Computed values

MACE-MPA-0 (machine-learned potential) predicts that BaSrCd₂ in R3m has a ΔEf of -0.24 eV/atom.